Calculated properties

reaction Ir(hfac)(CO)2* → Ir(CF3C(O)CC(CF3)O)(CO)2* + H* on Ir(111) precovered with 15.5 Zn per nm², 1.61 nm² cell, hfac: hexafluoroacetylacetonate by RPBE//rev-vdW-DF2 → transition-state energy relative to the gas-phase reactant 3.45 eV